DFT results

amorphous InGaZnO4 of low density (5.53 g/cm³), Ga atom (bonded to 4 O; 3.45 Å from the defect) at an O vacancy holding one H (charge +1; as H on metal; the missing O was bonded to 1 Ga and 2 Zn; nearest metals Ga at 1.7 Å, Zn at 1.8 Å, Zn at 2.4 Å, Zn at 3.3 Å and Zn at 3.4 Å) by DFT (r2SCAN) (remark: such values missed their lab check; a learned potential made the glass) → quadrupole coupling C_Q of ⁷¹Ga 19.2 MHz, field-gradient asymmetry η 0.71
amorphous In-Ga-Zn oxide (In:Ga:Zn = 2:1:2), O atom (bonded to 3 In and 1 Zn; 3.01 Å from the defect) at interstitial H (charge +1; as a hydroxyl; nearest metals In at 2.6 Å, Zn at 2.7 Å, In at 2.7 Å, In at 2.7 Å and In at 2.8 Å) by DFT (r2SCAN) (remark: not checked against measurements; a learned potential made the glass; without the cell's charged background, about 0.2 eV higher per unit of positive charge; with the core hole its sign may differ) → initial-state O 1s binding-energy shift (relative to its element's mean in the defect-free film) -0.22 eV, initial-state O 1s binding-energy shift (relative to the same atom without the defect) 0.11 eV
amorphous SiO2 with 4.1 OH/nm², band of the antisymmetric N-C stretch of CH3 bonded to N (mixed with the rock of CH3 bonded to N; one mode per cell) at the reacting site after the step O-H* + SiMe3(NMe2) → O-SiMe2(NMe2)* + CH4, supercell cross-section 1.5 nm² by rev-vdW-DF2 (remark: one small patch, and a learned potential made the glass; the product may have lower forms) → mean length of the stretching bonds 1.479 Å
the product complex of the gas-phase ligand exchange Al(CH3)3 + BH3 → AlH(CH3)2 + BH2CH3, singlet by r2SCAN-D4//ωB97X-D3(BJ) (remark: not checked against measurements) → enthalpy at 298 K relative to the separated reactants -171.1 kJ/mol
the reaction CH3C(CH3)N* → CH3C(CH2)N* + H* on N-terminated ε-TaN(10-11) by rev-vdW-DF2 (remark: this method missed its lab check) → activation barrier from the adsorbed reactant 0.66 eV
gaseous BF3(NH3), name: amminetrifluoroboron by ωB97M-V without VV10//ωB97X-D3(BJ) (remark: not checked against measurements) → mean static electronic polarizability 4.18 Å³
GaN, pair made of an O atom occupying a N lattice site and a Sn atom occupying a Ga lattice site, defect charge of 0 by DFT (r2SCAN) (remark: such values missed their lab check) → initial-state N 1s binding-energy shift from the perfect crystal (mean over 2 atoms 2.9 Å from the defect's centre) -0.09 eV, initial-state N 1s binding-energy shift from the perfect crystal (one atom 3.0 Å from the defect's centre, the lower in value of 2 sorts there) -0.23 eV, initial-state N 1s binding-energy shift from the perfect crystal (one atom 3.0 Å from the defect's centre, the higher in value of 2 sorts there) 0.27 eV, initial-state N 1s binding-energy shift from the perfect crystal (mean over 2 atoms 3.2 Å from the defect's centre) 0.17 eV, initial-state N 1s binding-energy shift from the perfect crystal (mean over 2 atoms 3.5 Å from the defect's centre) -0.06 eV, initial-state N 1s binding-energy shift from the perfect crystal (mean over 2 atoms 3.7 Å from the defect's centre) -0.23 eV
Si(100)-(2×1):H with one H per dimer atom, reaction Si-H* + Si2Cl6 → Si-Cl* + SiH(SiCl3)Cl2, simulation cell cross-section 1.18 nm² by r2SCAN+rVV10 (remark: this method missed its lab check on barriers) → activation barrier (from the adsorbed state) 1.50 eV, transition-state energy (relative to the separated reactants) 1.04 eV
HfNi2Si2 [I4/mmm] by r2SCAN + spin-orbit coupling (remark: not checked against measurements) → product ρλ of resistivity and mean free path (constant mean free path, along a) 11.9 ×10⁻¹⁶ Ω m², product ρλ of resistivity and mean free path (constant mean free path, along c) 7.24 ×10⁻¹⁶ Ω m², product ρλ of resistivity and mean free path (constant mean free path, averaged over directions) 9.80 ×10⁻¹⁶ Ω m²
product complex (PC) for the ligand exchange MoOF4(g) + Al(CH3)3(g) → MoO(CH3)F3(g) + Al(CH3)2F(g), multiplicity = 1 by PBE0-D3(BJ)//ωB97X-D3(BJ) (ωB97X-V for some structures) (remark: not checked against measurements) → enthalpy at 298 K relative to the separated reactants -176.1 kJ/mol
amorphous In-Zn-O with In:Zn = 1:1, In atom (neighbours O at 2.15, 2.15, 2.20, 2.21, 2.28 and 2.32 Å; nearest metal Zn at 3.11 Å; 3.64 Å from the defect) at interstitial H (charge 0; as H on metal; nearest metals Zn at 1.7 Å, In at 2.1 Å, Zn at 2.4 Å, Zn at 2.9 Å and In at 3.0 Å) by HSE06 on r2SCAN geometries (remark: a learned potential made the glass; the structure isn't a minimum in HSE06; this method's Ga and In couplings were 30 to 70% too small in two measured radicals; the isotropic part lacks core polarization; this form is never the stable one in HSE06) → isotropic ¹¹⁵In hyperfine coupling -30.0 MHz, principal ¹¹⁵In hyperfine value (smallest in size) -29.5 MHz, principal ¹¹⁵In hyperfine value (middle in size) -30.0 MHz, principal ¹¹⁵In hyperfine value (largest in size) -30.4 MHz
bare rutile SnO2(110), reaction Sn* + 4 CH3COOH(g) → Sn vacancy holding 4 H + Sn(CH3COO)4(g) at a top Sn atom (originally bonded to 5 O), 1.29 nm² cell by ωB97M-V//r2SCAN+rVV10 (remark: r2SCAN+rVV10 missed its lab check on which materials etch; sensitive to the slab's thickness) → overall reaction energy per atom removed -2.13 eV
Ti3AlC(001)/a-HfO2/Ti3AlC(001) MIM structure, Ti atom (bonded to 1 C at 2.06 Å, 1 O at 2.42 Å, 2 Al at 2.65 to 2.85 Å and 1 Hf at 2.84 Å; in the electrode's outer plane) in a stack by PBEsol ΔSCF on r2SCAN geometries (remark: atoms' shifts narrowly missed their lab check; one small model of the interface; the stack's own moments are left out) → core-level Ti 2p3/2 binding energy (from the Fermi level, calibrated to one measured line) 454.42 eV, core-level Ti 2p binding-energy shift (relative to the mean line inside the electrode) -0.20 eV, initial-state part of the Ti 2p shift (relative to the mean line inside the electrode) -0.12 eV, final-state (screening) part of the Ti 2p shift (relative to the mean line inside the electrode) -0.08 eV
cleavage of the W(C6H6)–C6H6 bond in gas-phase W(C6H6)2 by B2GP-PLYP-D3(BJ)//ωB97X-D3(BJ) (remark: not checked against measurements; a ground state's spin is unsure) → bond dissociation energy at 0 K 4.48 eV
perovskite-phase YScO3, equilibrium Pnma lattice, pseudocubic axes a, b, c from shortest to longest by PBEsol on r2SCAN+rVV10 geometries (remark: this method missed its lab check) → optical permittivity along a 4.85, optical permittivity along b 4.85, optical permittivity along c 4.60
gaseous WClBr2⁺, triplet, cation of: dibromochlorotungsten by ωB97X-D3(BJ) (remark: a ground state's spin is unsure) → lowest Hirshfeld spin population on one Br atom 0.05, highest Hirshfeld spin population on one Br atom 0.15
ZnO (P63mc) with Ga on 2.78% of the Zn sites (1.2×10²¹ cm⁻³), periodic array of neutral dopants, at the undoped r2SCAN lattice, no spin-orbit coupling by DFT (r2SCAN) (remark: not checked against measurements) → Fermi level above the conduction band edge (undoped host with as many electrons in rigid bands) 1.216 eV, density of states at the Fermi level (undoped host with as many electrons in rigid bands) 2e+21 per eV per cm³
CdF2(111) slab, reaction Cd(hfac)2* → Cd vacancy + Cd(hfac)2(g) at a top Cd atom (originally bonded to 7 F), 1.50 nm^2 surface supercell by r2SCAN+rVV10 (remark: not checked against measurements) → desorption energy of the etch product 4.10 eV
O vacancy with 2 N in place of 2 O beside it near the interface of amorphous Al2O3 on bixbyite In2O3(001), 0.1 angstroms inside the Al2O3 (amorphous) from interface 1 by DFT (r2SCAN) (remark: one site in one model; a metastable level in HSE06; includes a wider rearrangement of the stack; the same calculation in HSE06 missed its lab check) → transition level above valence band of bixbyite In2O3 (+2/+1) 0.87 eV, transition level above valence band of bixbyite In2O3 (+1/0) 1.01 eV
surface reaction CH2CCH(ads) + O(ads) → CH2CC(ads) + OH(ads) on Cu(111) by harmonic transition-state theory on RPBE//rev-vdW-DF2 → log10 of the forward rate constant in s⁻¹ (200 °C, per site at unit coverages) 5.8, log10 of the forward rate constant in s⁻¹ (300 °C, per site at unit coverages) 7.1, log10 of the forward rate constant in s⁻¹ (400 °C, per site at unit coverages) 8.0, log10 of the backward rate constant in s⁻¹ (300 °C, per site at unit coverages) 5.8
clean (0001) surface of ruthenium, C atom (bonded to H and 2 C, and to 2 Ru of the surface; one of 2 alike) of intact adsorbed RuCp2, adsorbed at an areal density of 0.99/nm² by RPBE ΔSCF on r2SCAN+rVV10 geometries (remark: its lab check passed, but had no case like this; partly dissociated, with a bond stretched by over 18%; at best metastable, as a reacted form is lower) → core-level C 1s binding energy (from the Fermi level, calibrated to one measured line) 284.62 eV
gas-phase reaction B(OtBu)3 + H2S → B(OtBu)2(SH) + tBuOH by ωB97M(2)//PBE0-D3(BJ) (remark: not checked against measurements; the barrier from the reactants' complex may be much higher) → activation enthalpy at 298 K (one step, from separated reactants) 121.7 kJ/mol
SiIN(CH3)2 adsorbed on Si-terminated C54-TiSi2(111) by rev-vdW-DF2 (remark: this method missed its lab check) → formation energy (against CH4(g), NH3(g), SiH4(g), HI(g) and H2(g)) -0.28 eV
polar orthorhombic (Pca21) HfO2 with Ti on 6.25% of the cation sites, (111) film at -3% biaxial strain, one quasi-random Hf30Ti2O64 cell, uniform polarization reversal with oxygen crossing the cation planes, through Pbcm by DFT-LDA (remark: the same calculation in r2SCAN+rVV10 missed its lab check; real films switch at far lower fields) → intrinsic coercive field from the path's steepest slope (forward) 17.7 MV/cm, intrinsic coercive field from the path's steepest slope (backward) 15.9 MV/cm
monoclinic HfO2 [P21/c], pair made of H in an interstitial position and N in an interstitial position, charge +2, C1 symmetry, local vibrational mode: the 2nd highest of 4, a bend or wag of H across its bond to N by HSE06 at r2SCAN's lattice (remark: the structure may be metastable in r2SCAN) → harmonic wavenumber 1423 cm-1
HF-covered InP(110) (0.7 HF/nm², initially bare), removal of one surface atom as InF(g), 1.47 nm^2 surface supercell by rev-vdW-DF2//r2SCAN+rVV10 (remark: not checked against measurements; an upper bound) → removal energy (at the easiest site found, with any ligands taken from the surface) 2.04 eV
gaseous ethylbenzene (PhEt), C atom (bonded to 2 H and 2 C), isolated molecule by r2SCAN ΔSCF on r2SCAN+rVV10 geometries → core-level C 1s binding energy (from the vacuum level, calibrated to one measured line) 290.60 eV, core-level C 1s binding-energy shift (relative to C bonded to 4 H in gaseous CH4) -0.24 eV, initial-state part of the C 1s shift (relative to C bonded to 4 H in gaseous CH4) 0.67 eV, final-state (screening) part of the C 1s shift (relative to C bonded to 4 H in gaseous CH4) -0.91 eV
ZrO2:Ca (Pca2₁, 3.12% cation-site substitution, 1.56% of O sites vacant for charge balance), (111) film with εxx = εyy = -3% in the film plane, one Zr31CaO63 SQS supercell, homogeneous reversal via space group Pbcm, O atoms traversing the cation planes by r2SCAN+rVV10 (remark: not checked against measurements) → switching barrier 107.6 meV per formula unit, energy of the reversed state relative to the start, with the dopants left in place 0.8 meV per formula unit, spontaneous polarization (half the charge switched along c) 63.8 μC/cm², spontaneous polarization (normal to the film) 38.5 μC/cm²
wurtzite ZnO [P63mc], Au on Zn's site, charge -1, Au relaxed off the site, no free-carrier scattering, 1e20 defects/cm³, averaged over directions by r2SCAN + T-matrix and Boltzmann transport (remark: this method missed its lab check on dopants that give free carriers) → lattice thermal conductivity at 300 K (with only the defect's mass change) 30.5 W/(m K)
the gas-phase ion-pair formation e⁻ + Ir(Me-amd)(C2H4)2 → Ir(C2H4)2⁺ + Me-amd⁻ + e⁻, Me-amd: N,N'-dimethylacetamidinato by PBE0-D3(BJ)//ωB97X-D3(BJ) (remark: not checked against measurements; a ground state's spin is unsure) → thermochemical threshold energy at 0 K 9.30 eV
bare Si(100), with buckled dimers (p(2×2)) versus dried amorphous SiO2, with strained, exposed Si and 1.4 free OH per nm², initial uptake of BCl3 with no inhibitor, at 10 Pa precursor by transition-state theory on HSE06-D3(BJ)//r2SCAN+rVV10 (no better than guessing on published processes) (remark: r2SCAN+rVV10 missed its lab check on sticking probabilities; first steps on ideal surfaces, not a film's selectivity; one patch of a glass that a learned potential made; the limits are for a further step that takes 1 s or no time; the slab has a lower form; this approach missed its lab check on selectivity; uptake on bare Si may be too high) → lower limit of log10 of the uptake rate on bare Si over that on dried SiO2 (500 °C) 1.0, lower limit of log10 of the uptake rate on bare Si over that on dried SiO2 (600 °C) -0.5, upper limit of log10 of the uptake rate on bare Si over that on dried SiO2 (500 °C) 3.1, upper limit of log10 of the uptake rate on bare Si over that on dried SiO2 (600 °C) 5.4
H2O2 adsorbed on β-Si3N4(0001) with 6.0 OH and 6.0 NH per nm², coverage 0.67 per nm², intact by r2SCAN+rVV10 (remark: the surface is metastable, as it has a lower form) → net Bader charge on the adsorbate -0.01 e, vacuum level shift on adsorption -0.23 eV